First-principles data

Q: What does r2SCAN+rVV10 give for GeSb2Se5 [No. 10]?
A: The calculated VBM–CBM gap is 0.00 eV.

Q: What does DFT (r2SCAN) give for ZnHf2O5 [No. 62]?
A: The calculated VBM–CBM gap is 4.16 eV.

Task: estimate the r2SCAN+U+rVV10 result for CoTa2O7 [No. 62].
Answer: calculated VBM–CBM gap 1.52 eV

Task: estimate the DFT (r2SCAN) result for LiMnTe2 [No. 122].
Answer: calculated VBM–CBM gap 0.00 eV

Q: What does hybrid DFT (HSE06) give for Cd2PCl [P-4m2]?
A: The calculated VBM–CBM gap is 1.95 eV.

Q: What does DFT (r2SCAN) give for TiGe3 [Pmma]?
A: The calculated VBM–CBM gap is 0.00 eV.

Q: What does r2SCAN+rVV10 give for Ga5BiP4 [Pca21]?
A: The calculated VBM–CBM gap is 0.00 eV.

Q: What does hybrid DFT (HSE06) give for BiGaO3 [Pc]?
A: The calculated VBM–CBM gap is 3.42 eV.

Q: What does hybrid DFT (HSE06) give for Te2Se4 [No. 12]?
A: The calculated VBM–CBM gap is 1.01 eV.

Q: What does hybrid DFT (HSE06) give for bismuth triselenide [No. 70]?
A: The calculated VBM–CBM gap is 1.03 eV.
Measurements on Bi2Se3 (phase not stated) find a band gap of 0.3 eV (bulk, approximate).

Q: What does G0W0 with spin-orbit coupling give for RbSrSb [No. 129]?
A: The calculated VBM–CBM gap is 2.29 eV.

Q: What does hybrid DFT (HSE06) give for AlN3 [No. 5]?
A: The calculated VBM–CBM gap is 1.85 eV.

Q: What does hybrid DFT (HSE06) give for BiAlO4 [No. 109]?
A: The calculated VBM–CBM gap is 1.32 eV.

Q: What does hybrid DFT (HSE06) give for ordered CdAl2Sn0.5Ge0.5As4 [No. 111]?
A: The calculated VBM–CBM gap is 1.55 eV.

Task: estimate the DFT (r2SCAN) result for Au3IrOF4 [No. 4].
Answer: calculated VBM–CBM gap 0.00 eV

Task: estimate the hybrid DFT (HSE06) result for ordered Ba0.5Sr1.5Si [No. 31].
Answer: calculated VBM–CBM gap 0.55 eV

Task: estimate the hybrid DFT (HSE06) result for MgAlVO4 [No. 63].
Answer: calculated VBM–CBM gap 3.36 eV

Task: estimate the hybrid DFT (HSE06) result for Zn2Ga2AlAs3S2 [R3m].
Answer: calculated VBM–CBM gap 1.60 eV

Q: What does hybrid DFT (HSE06) give for TeO2 [P21/c] (remark: without spin-orbit coupling)?
A: The calculated VBM–CBM gap is 0.00 eV.
Experiment gives TeO2 (amorphous) an optical gap of 3.79 eV (UV optical absorption).

Q: What does DFT (r2SCAN) give for SrNiC [No. 64]?
A: The calculated VBM–CBM gap is 0.00 eV.

Task: estimate the DFT (r2SCAN) result for Mo3O5(OH) [No. 14].
Answer: calculated VBM–CBM gap 0.00 eV

Task: estimate the hybrid DFT (HSE06) result for RbTlI2Br2 [Ama2].
Answer: calculated VBM–CBM gap 3.00 eV

Task: estimate the r2SCAN+U result for Sc2O3 [R-3c].
Answer: calculated VBM–CBM gap 4.75 eV
In the lab, Sc2O3 (Ia-3) shows a band gap of 5.7 eV.

Task: estimate the hybrid DFT (HSE06) result for RbK2LiGe3Si [P212121].
Answer: calculated VBM–CBM gap 1.79 eV

Q: What does r2SCAN+rVV10 give for RuV2O7 [P21/c]?
A: The calculated VBM–CBM gap is 0.19 eV.

Task: estimate the r2SCAN+rVV10 result for ZnGaSe2 [Pnnm].
Answer: calculated VBM–CBM gap 1.77 eV

Q: What does r2SCAN+rVV10 give for Fe3As4 [No. 12]?
A: The calculated VBM–CBM gap is 0.00 eV.

Q: What does r2SCAN+rVV10 give for Mg5Ru8Sb3 [No. 221] (without spin polarization)?
A: The calculated VBM–CBM gap is 0.00 eV.

Q: What does DFT (r2SCAN) give for Sc2MoN4 [P2/c]?
A: The calculated VBM–CBM gap is 0.90 eV.

Q: What does DFT (r2SCAN) give for CdFe2Te4 [P21]?
A: The calculated VBM–CBM gap is 0.79 eV.

Task: estimate the hybrid DFT (HSE06) result for Ca4HfSi4O14·5H2O [No. 1].
Answer: calculated VBM–CBM gap 5.72 eV

Task: estimate the G0W0 with spin-orbit coupling result for HgC4F6 [No. 2].
Answer: calculated VBM–CBM gap 6.94 eV